We ran RPBE on r²SCAN geometries on Nb dissolved in AlMo3 (Pm-3n, no. 223) (rich limits set by the pure elements or spontaneous vacancies, ignoring other compounds) (remark: the same calculation in r2SCAN missed its lab check; this route is in doubt) and found that its equilibrium activation energy Q for diffusion via Mo vacancies in the Mo-rich limit, measured from its lowest-energy site is 6.26 eV and its Q (V_Mo mechanism, equilibrium, Al-rich, from the most stable site) is 5.96 eV.
When In dissolved in Mo2C (Pbcn, no. 60) (rich limits set by the pure elements or spontaneous vacancies, ignoring other compounds) is calculated with RPBE on r²SCAN geometries (remark: the same calculation in r2SCAN missed its lab check), the equilibrium activation energy Q for diffusion via Mo vacancies in the Mo-rich limit, measured from its lowest-energy site is 4.87 eV and the Q (V_Mo mechanism, equilibrium, C-rich, from the most stable site) is 4.60 eV.